First-principles data

r²SCAN+rVV10 gives Eu(SH)Br [P63mc] an on-site magnetic moment m_Eu of 6.85 μ_B.
r²SCAN gives Mo6Fe3RhN2 [P21] an on-site magnetic moment m_Rh of 0.19 μ_B.
r²SCAN+U predicts that Ce3PuO8 [Cmmm] has an on-site magnetic moment m_Pu of 3.63 μ_B.
r²SCAN predicts that PdFeSc$_2$ [P4/mmm] has an on-site magnetic moment m_Sc of -0.32 μ_B and an on-site magnetic moment m_Fe of 2.34 μ_B.
r²SCAN gives CrNi14As [P4/mmm] an on-site magnetic moment m_Cr of -2.74 μ_B.
r²SCAN+U+rVV10 gives Cu2SbBr6 [C2/m] an on-site magnetic moment m_Cu of 0.22 μ_B.
In the lab, MnNi3 (Pm-3m) shows an ordered moment of 3.18 μB (powder, for Mn, ordered, W = 0.905, neutron diffraction). r²SCAN gives MnNi3 [Pmmn] an on-site magnetic moment m_Mn of 3.55 μ_B.
r²SCAN+rVV10 gives CeLa$_2$Tl$_3$Se$_6$ [C2/m] an on-site magnetic moment m_Ce of 1.01 μ_B.
r²SCAN gives MnCo4Ni4 [I4/mmm] an on-site magnetic moment m_Mn of 3.49 μ_B, an on-site magnetic moment m_Co of 1.97 μ_B and an on-site magnetic moment m_Ni of 0.75 μ_B.
r²SCAN gives PtPdF$_6$ [R$\bar{3}$] an on-site magnetic moment m_Pd of 1.39 μ_B, an on-site magnetic moment m_Pt of 0.06 μ_B and an on-site magnetic moment m_F of 0.06 μ_B.
r²SCAN predicts that Na5Os3O12 [P31m] has an on-site magnetic moment m_Os of 0.11 μ_B.
r²SCAN+U predicts that PuRb$_2$CsCl$_5$ [Immm] has an on-site magnetic moment m_Pu of 5.38 μ_B.
r²SCAN predicts that In$_2$Ni$_9$Sc [R$\bar{3}$m] has an on-site magnetic moment m_Sc of -0.09 μ_B.
r²SCAN gives SnNi$_8$Fe$_2$ [C2/m] an on-site magnetic moment m_Fe of 3.11 μ_B.
r²SCAN predicts that Cr$_2$Na$_2$AsS$_6$ [C2/m] has an on-site magnetic moment m_Cr of 2.65 μ_B and an on-site magnetic moment m_As of -0.05 μ_B.
r²SCAN+U predicts that UGa$_2$Br$_6$ [P2$_1$/c] has an on-site magnetic moment m_U of 1.95 μ_B.
r²SCAN predicts that Y2In [Pnma] has an on-site magnetic moment m_In of -0.03 μ_B.
r²SCAN predicts that Ti$_2$MnSe$_4$ [C2/m] has an on-site magnetic moment m_Mn of 4.24 μ_B and an on-site magnetic moment m_Ti of -0.65 μ_B.
r²SCAN gives Rh$_3$Fe$_2$Sr [P6/mmm] an on-site magnetic moment m_Sr of -0.08 μ_B, an on-site magnetic moment m_Fe of 3.28 μ_B and an on-site magnetic moment m_Rh of 0.60 μ_B.
r²SCAN+rVV10 predicts that C12H36Cl3CrO6S6 [R-3] has an on-site magnetic moment m_Cr of 2.43 μ_B.
r²SCAN+rVV10 predicts that Ce2NSCl2 [Pmc21] has an on-site magnetic moment m_N of -0.07 μ_B.
r²SCAN predicts that Pd$_8$Fe$_2$Ti [C2/m] has an on-site magnetic moment m_Ti of -0.41 μ_B and an on-site magnetic moment m_Fe of 3.45 μ_B.
r²SCAN+U gives NbCe$_3$O$_6$Cl$_3$ [P6$_3$/m] an on-site magnetic moment m_Ce of 0.65 μ_B.
r²SCAN predicts that FeMg$_{14}$Sb [P$\bar{6}$m2] has an on-site magnetic moment m_Fe of 3.16 μ_B.
r²SCAN predicts that Co$_5$NbSc$_2$Si$_2$ [P4/mbm] has an on-site magnetic moment m_Sc of -0.17 μ_B and an on-site magnetic moment m_Nb of -0.19 μ_B.
r²SCAN predicts that GaTaNi$_2$ [P6$_3$/mmc] has an on-site magnetic moment m_Ni of 0.08 μ_B.
r²SCAN gives Ni$_2$Co$_2$MgY [Imm2] an on-site magnetic moment m_Y of -0.15 μ_B, an on-site magnetic moment m_Mg of -0.05 μ_B, an on-site magnetic moment m_Co of 1.63 μ_B and an on-site magnetic moment m_Ni of 0.44 μ_B.
r²SCAN+rVV10 predicts that Ag$_2$RhBa$_8$ [C2/m] has an on-site magnetic moment m_Rh of 0.05 μ_B.
r²SCAN+U gives USrLiBr$_6$ [P$\bar{3}$1c] an on-site magnetic moment m_U of 2.79 μ_B.
r²SCAN+rVV10 predicts that RbGdP2S6 [P-1] has an on-site magnetic moment m_Gd of 6.99 μ_B.
r²SCAN+U gives NaCrCO$_7$P [P2$_1$] an on-site magnetic moment m_Cr of 1.73 μ_B.
r²SCAN predicts that K3Eu(AsO4)2 [No. 11] has an on-site magnetic moment m_Eu of 5.96 μ_B.